First-principles data

* MnPdAl2 (P4/mmm), (110) surface, 8.0 Å film: vdW-DF-C09 WF 4.66 eV
* BaCuAlSi2 (1 0 0) surface (I-4m2), thickness t = 6.5 Å: vdW-DF3-opt1 WF 3.76 eV
* CaPdAgSi2 (1 0 0) surface (I-4m2), thickness t = 10.5 Å: DFT-LDA WF 4.34 eV
* RhPt2Bi4 (0 0 1) surface (C2/m), thickness t = 6.1 Å: r2SCAN+D3(BJ)-ATM WF 4.02 eV
* HfNb3CN2 (Imm2), (010) surface, 11.1 Å film: N12 WF 3.00 eV
* Y3AuZn2 (1 1 0) surface (P4/mmm), thickness t = 7.5 Å: DFT (r2SCAN) WF 3.57 eV
* HfTi2Si2 (1 0 0) surface (P4/mbm), thickness t = 10.3 Å: DFT (PBEsol) WF 3.95 eV
* TaNiAl2 (P4/mmm), (110) surface, 8.0 Å film: DFT (PBEsol) WF 4.42 eV
* IrRh2In3, (010) film, about 13 Å thick ({110} on the underlying cubic axes): SG4 WF 4.58 eV
* Ba2VO4 (I4/mmm), (001) surface, 13.3 Å film: vdW-DF-cx (remark: doubtful) WF 1.73 eV
* TiCo2NiSi2 (1 0 0) surface (Pmn2_1), thickness t = 7.2 Å: DFT (r2SCAN) WF 4.66 eV
* RhCu4Zn5 (1 0 1) surface (P4/mmm), thickness t = 8.7 Å: vdW-DF-cx WF 3.98 eV
* CrRu3 (1 0 0) surface (Pmmn), thickness t = 8.4 Å: vdW-DF3-opt1 WF 4.99 eV
* Pt2Ni3Sn4 (11-20) surface (P3m1), thickness t = 8.3 Å: DFT (r2SCAN) WF 4.62 eV
* Hf2Rh2Au (P4/mbm), (100) surface, 11.0 Å film: HSE12 WF 3.70 eV
* MgTiIrGa (1 1 0) surface (F-43m), thickness t = 6.6 Å: GAM WF 3.90 eV
* Pd3Cu7 (1 0 0) surface (C2/m), thickness t = 19.3 Å: BEEF-vdW WF 4.63 eV
* Ti4Mo3 (0 1 0) surface (Cm), thickness t = 6.3 Å: DFT (PBEsol) WF 3.73 eV
* Mg3RhCu2In3, (10-10) film, about 13 Å thick (on the ordered crystal's own axes): AM05 WF 3.74 eV
* Mn2As (F-43m), (110) surface, 9.7 Å film: DFT (PBEsol) (remark: doubtful) WF 4.47 eV
* Ag2SbTe2Se (1 1 0) surface (Cmc2_1), thickness t = 12.4 Å: TM WF 5.09 eV
* Ta3Nb4Rh (1 1 0) surface (P4/mmm), thickness t = 11.5 Å: hybrid DFT (HSE06) WF 4.56 eV
* BaSr2Mg2In2 (11-20) surface (R-3m), thickness t = 7.8 Å: DFT (r2SCAN) WF 2.98 eV
* V5Cr3 (P4/mmm), (110) surface, 8.2 Å film: DFT (PBEsol) WF 4.83 eV
* AgBiSTe (1 0 0) surface (P4/nmm), thickness t = 11.7 Å: MS1 WF 4.77 eV
* LaYAu4, (101) film, about 10 Å thick, with Pd for the outermost Au: hybrid DFT (HSE06) WF 3.76 eV
* Y4ZnAl3 (1 1 0) surface (P4/mmm), thickness t = 10.0 Å: DFT (r2SCAN) WF 3.38 eV
* ThRuSi3 (1 0 0) surface (I4mm), thickness t = 6.3 Å: DFT (PBEsol) WF 4.07 eV
* Hf4Rh3Zn (1 0 0) surface (I4/mmm), thickness t = 6.9 Å: DFT (PBEsol) (remark: doubtful: the cells may differ in a second way, such as a distortion that only some of them made, so their differences needn't come from the stated change) WF 4.21 eV
* Sc4Ir2Rh (0001) surface (R-3m), thickness t = 14.6 Å: DFT (r2SCAN) WF 2.84 eV
* Ba2Ag3Se2S2 (1 0 0) surface (I4/mmm), thickness t = 4.8 Å: DFT (PBEsol) WF 3.81 eV
* ordered Ba0.75Sr0.25 (11-20) surface (P-6m2), thickness t = 6.4 Å: DFT (PBEsol) WF 2.42 eV